First-principles data

harmonic transition-state theory on rev-vdW-DF2 predicts that H transfer from adsorbed CH3CH(CH3)OH to the surface, leaving adsorbed CH3CH(CH2)OH, on Ru(0001) already bearing 1.9 MeCp ligands per square nanometer (in-plane cell area 1.59 nm²) (remark: this method missed its lab check on clean surfaces' barriers; may be too fast, as any rise to the separated fragments isn't counted) has a log10 of the rate constant of the forward reaction in s⁻¹ at 200 °C of 5.6, a log10 of the rate constant of the forward reaction in s⁻¹ at 300 °C of 6.7 and a log10 of the rate constant of the forward reaction in s⁻¹ at 400 °C of 7.6. harmonic transition-state theory on r2SCAN+rVV10//rev-vdW-DF2 gives the reaction CH3CH2CH2C* → CH3CH2CHC* + H* on Ir(100) (remark: the same calculation in rev-vdW-DF2 missed its lab check on barriers) a log10 of the rate constant of the forward reaction in s⁻¹ at 200 °C of 7.6, a log10 of the rate constant of the forward reaction in s⁻¹ at 300 °C of 8.6, a log10 of the rate constant of the forward reaction in s⁻¹ at 400 °C of 9.3 and a log10 of the site-normalized backward rate constant in s⁻¹ at unit coverages, 300 °C of 5.9. harmonic transition-state theory on RPBE//rev-vdW-DF2 predicts that the formation of Mo(acac)* and O* from MoO(acac)* on the Mo(321) facet (acac: acetylacetonate) has a log10 of the rate constant of the forward reaction in s⁻¹ at 200 °C of 3.9, a log10 of the rate constant of the forward reaction in s⁻¹ at 300 °C of 5.5, a log10 of the rate constant of the forward reaction in s⁻¹ at 400 °C of 6.6 and a log10 of the site-normalized backward rate constant in s⁻¹ at unit coverages, 300 °C of 8.7. harmonic transition-state theory on r2SCAN+rVV10//rev-vdW-DF2 predicts that the reaction Cu(hfac)2* → Cu(CF3C(O)CC(CF3)O)(hfac)* + H* on Al-terminated θ-CuAl2(001) precovered with 1.6 CH3CH(CH2)CH3 per nm² (1.83 nm² cell, hfac: hexafluoroacetylacetonate) (remark: the same calculation in rev-vdW-DF2 missed its lab check on clean surfaces' barriers; the surface itself rearranges; an adsorbed state may be short-lived; it may split as it lands; the layer has a lower arrangement that the search missed; the layer rearranges into a lower form than its reference; may be too fast, as any rise to the separated fragments isn't counted) has a log10 of the rate constant of the forward reaction in s⁻¹ at 200 °C of -13.5, a log10 of the rate constant of the forward reaction in s⁻¹ at 300 °C of -8.9 and a log10 of the rate constant of the forward reaction in s⁻¹ at 400 °C of -5.6. harmonic transition-state theory on optB88-vdW//rev-vdW-DF2 gives the dissociation of adsorbed TiCl into adsorbed Ti and Cl on the Al-terminated Al3Ti(110) surface precovered with 10.7 C per nm² (in-plane cell area 1.4 nm²) (remark: the same calculation in rev-vdW-DF2 missed its lab check on clean surfaces' barriers; the surface itself rearranges; an adsorbed state may be short-lived; the layer has a lower arrangement that the search missed; may include a further rebuilding of the surface) a log10 of the rate constant of the forward reaction in s⁻¹ at 200 °C of 9.7, a log10 of the rate constant of the forward reaction in s⁻¹ at 300 °C of 10.2 and a log10 of the rate constant of the forward reaction in s⁻¹ at 400 °C of 10.5. harmonic transition-state theory on rev-vdW-DF2 predicts that the reaction Ti(cyclo[CCHCHCHCH])(Cp)* → Ti(Cp)* + cyclo[CCHCHCHCH]* on N/Ti-terminated TiN(100) (remark: this method missed its lab check on barriers) has a log10 of the rate constant of the forward reaction in s⁻¹ at 200 °C of -3.5, a log10 of the rate constant of the forward reaction in s⁻¹ at 300 °C of -0.5, a log10 of the rate constant of the forward reaction in s⁻¹ at 400 °C of 1.6 and a log10 of the site-normalized backward rate constant in s⁻¹ at unit coverages, 300 °C of 12.6. harmonic transition-state theory on r2SCAN+rVV10//rev-vdW-DF2 gives the reaction Rh(acac)(cod)* + O* → Rh(acac)* + cyclo[CH(O)CH2CH2CHCHCH2CH2CH]* on Rh(111) precovered with 5.1 O per nm² (1.57 nm² cell, acac: acetylacetonate, cod: 1,5-cyclooctadiene) (remark: the same calculation in rev-vdW-DF2 missed its lab check on clean surfaces' barriers; the barrier may be far too high, as the path may not begin at the reactant's lowest pose; the path may rise further; only an estimate, as no saddle converged; the slab's lower magnetic state isn't used; may be too fast, as any rise to the separated fragments isn't counted) a log10 of the forward rate coefficient in s⁻¹ per surface site at 200 °C, for unit coverages of the reactants of -21.1, a log10 of the forward rate coefficient in s⁻¹ per surface site at 300 °C, for unit coverages of the reactants of -15.1 and a log10 of the forward rate coefficient in s⁻¹ per surface site at 400 °C, for unit coverages of the reactants of -11.0. harmonic transition-state theory on r2SCAN+rVV10//rev-vdW-DF2 predicts that the reaction Pt(CH3)3(Cp)* → Pt(CH2)(CH3)2(Cp)* + H* on Si-terminated PtSi(011) (axes b < a < c) precovered with 3.8 CH3 per nm² (in-plane cell area 1.58 nm²) (remark: the same calculation in rev-vdW-DF2 missed its lab check on clean surfaces' barriers; may be too fast, as any rise to the separated fragments isn't counted) has a log10 of the rate constant of the forward reaction in s⁻¹ at 200 °C of -8.7, a log10 of the rate constant of the forward reaction in s⁻¹ at 300 °C of -4.7, a log10 of the rate constant of the forward reaction in s⁻¹ at 400 °C of -1.9 and a log10 of the reactive sticking coefficient at 300 °C, neglecting site blocking by the layer of -8.0. harmonic transition-state theory on rev-vdW-DF2 gives the reaction CCHCHCHCCHCHC* + O* → CCHCHCCCHCHC* + OH* on Pt(111) (remark: this method missed its lab check on barriers) a log10 of the forward rate coefficient in s⁻¹ per surface site at 200 °C, for unit coverages of the reactants of 2.6, a log10 of the forward rate coefficient in s⁻¹ per surface site at 300 °C, for unit coverages of the reactants of 4.4, a log10 of the forward rate coefficient in s⁻¹ per surface site at 400 °C, for unit coverages of the reactants of 5.7 and a log10 of the site-normalized backward rate constant in s⁻¹ at unit coverages, 300 °C of 4.2. harmonic transition-state theory on RPBE//rev-vdW-DF2 predicts that on-surface decomposition Co(CH3C(O)CC(CH3)O)* → Co* + CH3C(O)CC(CH3)O* over Co/Si-terminated CoSi2(110) (remark: the barrier may be too low, as DFT didn't follow the whole path) has a log10 of the rate constant of the forward reaction in s⁻¹ at 200 °C of 10.9, a log10 of the rate constant of the forward reaction in s⁻¹ at 300 °C of 11.2 and a log10 of the rate constant of the forward reaction in s⁻¹ at 400 °C of 11.5. harmonic transition-state theory on RPBE//rev-vdW-DF2 predicts that the reaction HfCp(NH)Cl* → Hf(HCl)CpN* on Hf/N-terminated HfN(100) (remark: probably too high; no saddle, and the path may rise further; a reactant or product has no intact minimum) has a log10 of the rate constant of the forward reaction in s⁻¹ at 200 °C of -24.5, a log10 of the rate constant of the forward reaction in s⁻¹ at 300 °C of -17.8 and a log10 of the rate constant of the forward reaction in s⁻¹ at 400 °C of -13.0. harmonic transition-state theory on RPBE//rev-vdW-DF2 predicts that SiH2CH2CHCH2(ads) → SiHCH2CHCH2(ads) + H(ads) on NiSi(010) (Ni/Si termination, b < a < c) has a log10 of the rate constant of the forward reaction in s⁻¹ at 200 °C of 11.3, a log10 of the rate constant of the forward reaction in s⁻¹ at 300 °C of 11.7, a log10 of the rate constant of the forward reaction in s⁻¹ at 400 °C of 12.0 and a log10 of the site-normalized backward rate constant in s⁻¹ at unit coverages, 300 °C of 9.3. harmonic transition-state theory on RPBE//rev-vdW-DF2 gives the reaction Co(CH2CHCH2)(CO)3* → Co(CH2CHCH)(CO)3* + H* on Co/Si-terminated CoSi(100) precovered with 5.1 CH3 per nm² (1.56 nm² cell) (remark: may be too fast, as any rise to the separated fragments isn't counted; the reactant is unbound in this method, so this means little) a log10 of the rate constant of the forward reaction in s⁻¹ at 200 °C of 7.0, a log10 of the rate constant of the forward reaction in s⁻¹ at 300 °C of 8.1 and a log10 of the rate constant of the forward reaction in s⁻¹ at 400 °C of 8.8. harmonic transition-state theory on r2SCAN+rVV10//rev-vdW-DF2 predicts that the reaction Ru(dmbd)(CO)3* → Ru(dmbd)(CO)2* + CO* on Al-terminated RuAl(100) precovered with 4.3 C2H5 per nm² (1.61 nm² cell, dmbd: 2,3-dimethylbutadiene) (remark: the same calculation in rev-vdW-DF2 missed its lab check on clean surfaces' barriers; the saddle has no imaginary mode on a rigid slab; may be too fast, as any rise to the separated fragments isn't counted) has a log10 of the rate constant of the forward reaction in s⁻¹ at 200 °C of -1.3, a log10 of the rate constant of the forward reaction in s⁻¹ at 300 °C of 0.6, a log10 of the rate constant of the forward reaction in s⁻¹ at 400 °C of 1.9 and a log10 of the reactive sticking coefficient at 300 °C, neglecting site blocking by the layer of -12.2. harmonic transition-state theory on rev-vdW-DF2 predicts that the reaction Zr(Cp)* → Zr(cyclo[CCHCHCHCH])* + H* on Al-terminated D023-ZrAl3(110) (remark: this method missed its lab check on barriers) has a log10 of the rate constant of the forward reaction in s⁻¹ at 200 °C of -4.6, a log10 of the rate constant of the forward reaction in s⁻¹ at 300 °C of -1.7, a log10 of the rate constant of the forward reaction in s⁻¹ at 400 °C of 0.4 and a log10 of the site-normalized backward rate constant in s⁻¹ at unit coverages, 300 °C of 2.9. harmonic transition-state theory on optB88-vdW//rev-vdW-DF2 gives the reaction Ni(PF3)2* → Ni(PF3)* + PF3* on Al-terminated NiAl(100) (remark: the same calculation in rev-vdW-DF2 missed its lab check on barriers; the barrier may be far too high, as the top wasn't joined to the reactant; no saddle, as the path falls straight to the products) a log10 of the rate constant of the forward reaction in s⁻¹ at 200 °C of 7.8, a log10 of the rate constant of the forward reaction in s⁻¹ at 300 °C of 8.7, a log10 of the rate constant of the forward reaction in s⁻¹ at 400 °C of 9.4 and a log10 of the site-normalized backward rate constant in s⁻¹ at unit coverages, 300 °C of -3.6. harmonic transition-state theory on RPBE//rev-vdW-DF2 gives SiBr2I2* → SiBr2I* + I* on Si-terminated TiSi(210) (b < c < a) (remark: an adsorbate has partly split; it probably has a faster way to split; no saddle, as the path falls straight to the products; further bonds break past the saddle) a log10 of the rate constant of the forward reaction in s⁻¹ at 200 °C of 11.7, a log10 of the rate constant of the forward reaction in s⁻¹ at 300 °C of 11.8 and a log10 of the rate constant of the forward reaction in s⁻¹ at 400 °C of 11.9. harmonic transition-state theory on optB88-vdW//rev-vdW-DF2 gives the dissociation of adsorbed TaBr into adsorbed Ta and Br on the Al-terminated Al3Ta(110) surface precovered with 9.3 C per nm² (in-plane cell area 1.4 nm²) (remark: the same calculation in rev-vdW-DF2 missed its lab check on clean surfaces' barriers; the surface itself rearranges; an adsorbed state may be short-lived; the layer has a lower arrangement that the search missed; the search may have missed a lower arrangement of the layer; may include a further rebuilding of the surface) a log10 of the rate constant of the forward reaction in s⁻¹ at 200 °C of -2.5, a log10 of the rate constant of the forward reaction in s⁻¹ at 300 °C of 0.1 and a log10 of the rate constant of the forward reaction in s⁻¹ at 400 °C of 1.9. harmonic transition-state theory on RPBE//rev-vdW-DF2 predicts that Si3H8* splitting into SiH3SiH2* and SiH3* on the (112) facet of tetragonal WSi2, Si-terminated, with 6.4 Br per nm² preadsorbed (in-plane cell area 1.24 nm²) (remark: the surface itself rearranges; the layer has a lower arrangement that the search missed; the layer rearranges into a higher form than its reference, and a lower one may exist; DFT didn't follow the whole path; the reactant is unbound in this method, so this means little) has a log10 of the rate constant of the forward reaction in s⁻¹ at 200 °C of -21.0, a log10 of the rate constant of the forward reaction in s⁻¹ at 300 °C of -15.5 and a log10 of the rate constant of the forward reaction in s⁻¹ at 400 °C of -11.6. harmonic transition-state theory on RPBE//rev-vdW-DF2 gives the dissociation of adsorbed AlH(CH3)2 into adsorbed AlH(CH3) and CH3 on the Al/Co-terminated CoAl(110) surface already bearing 6.6 CH3 per nm² (in-plane cell area 0.91 nm²) (remark: the layer rearranges into a higher form than its reference, and a lower one may exist; the saddle has no imaginary mode on a rigid slab) a log10 of the rate constant of the forward reaction in s⁻¹ at 200 °C of -0.7, a log10 of the rate constant of the forward reaction in s⁻¹ at 300 °C of 1.5, a log10 of the rate constant of the forward reaction in s⁻¹ at 400 °C of 3.1 and a log10 of the site-normalized backward rate constant in s⁻¹ at unit coverages, 300 °C of 3.8. harmonic transition-state theory on optB88-vdW//rev-vdW-DF2 predicts that the decomposition of surface-bound (CH3)2NNH2 to surface-bound CH3N(CH2)NH2 and hydrogen adatom on Co(0001) (remark: the same calculation in rev-vdW-DF2 missed its lab check on barriers) has a log10 of the rate constant of the forward reaction in s⁻¹ at 200 °C of 4.7, a log10 of the rate constant of the forward reaction in s⁻¹ at 300 °C of 6.1, a log10 of the rate constant of the forward reaction in s⁻¹ at 400 °C of 7.1, a log10 of the site-normalized backward rate constant in s⁻¹ at unit coverages, 300 °C of 5.1 and a log10 of the reactive uptake coefficient per gas-surface collision at T = 300 °C of -0.6. harmonic transition-state theory on RPBE//rev-vdW-DF2 predicts that the reaction Sc(Me-amd)2* + H* → Sc(Me-amd)* + HMe-amd* on Sc/Si-terminated ScSi(010) (axes c < a < b) (HMe-amd: N,N'-dimethylacetamidine, Me-amd: N,N'-dimethylacetamidinate) (remark: the saddle is only one stage's, and another may be higher; DFT didn't follow the whole path) has a log10 of the forward rate coefficient in s⁻¹ per surface site at 200 °C, for unit coverages of the reactants of -16.5, a log10 of the forward rate coefficient in s⁻¹ per surface site at 300 °C, for unit coverages of the reactants of -11.4, a log10 of the forward rate coefficient in s⁻¹ per surface site at 400 °C, for unit coverages of the reactants of -7.8 and a log10 of the site-normalized backward rate constant in s⁻¹ at unit coverages, 300 °C of 8.9. harmonic transition-state theory on r2SCAN+rVV10//rev-vdW-DF2 predicts that HCN* → CN* + H* on Si-terminated HfSi(210) (b < c < a) (remark: the same calculation in rev-vdW-DF2 missed its lab check on barriers) has a log10 of the rate constant of the forward reaction in s⁻¹ at 200 °C of 4.7, a log10 of the rate constant of the forward reaction in s⁻¹ at 300 °C of 6.3, a log10 of the rate constant of the forward reaction in s⁻¹ at 400 °C of 7.4, a log10 of the site-normalized backward rate constant in s⁻¹ at unit coverages, 300 °C of 7.3 and a log10 of the reactive uptake coefficient per gas-surface collision at T = 300 °C of 0.0. harmonic transition-state theory on r2SCAN+rVV10//rev-vdW-DF2 gives the reaction AlH3(N(CH3)3)* → AlH2(N(CH3)3)* + H* on Al/Rh-terminated RhAl(110) precovered with 15.8 Rh per nm² (in-plane cell area 1.01 nm²) (remark: the same calculation in rev-vdW-DF2 missed its lab check on clean surfaces' barriers; an adsorbed state may be short-lived; it may split as it lands; may be too fast, as any rise to the separated fragments isn't counted) a log10 of the rate constant of the forward reaction in s⁻¹ at 200 °C of 12.9, a log10 of the rate constant of the forward reaction in s⁻¹ at 300 °C of 12.9 and a log10 of the rate constant of the forward reaction in s⁻¹ at 400 °C of 12.9.